Al5As3P2 (R3m) by MACE-MPA-0 (machine-learned potential) -> bulk modulus B0 89 GPa
Hf2S (P-3m1) by r²SCAN -> bulk modulus B0 142 GPa